Computed values

* Sr2Pt2Sb3As (Amm2): PET-OMat-S (machine-learned potential) (remark: doubtful: the cell and its end members may not have kept one structure) alloy formation enthalpy from the Cmcm parent compounds SrPtAs2 and SrPtSb2 0.685 meV per atom
* Sr2Pt2SbAs3 (Amm2): DFT-PBEsol (remark: doubtful: the cell and its end members may not have kept one structure) alloy formation enthalpy from the Cmcm parent compounds SrPtAs2 and SrPtSb2 15.24 meV per atom
* SrPtSbAs (Amm2): PET-OMat-S (machine-learned potential) (remark: doubtful: the cell and its end members may not have kept one structure) alloy formation enthalpy from the Cmcm parent compounds SrPtAs2 and SrPtSb2 26.15 meV per atom